Calculated properties

We ran PET-OMat-S (machine-learned potential) on ScAgAu in I4mm and found that its E$_{form}$ is -0.60 eV/atom. When the Sr-Sn compound Sr$_{2}$Sn in Fm$\bar{3}$m is calculated with PBEsol, the lowest zone-center optical phonon frequency (negative if imaginary) is 107.3 cm-1.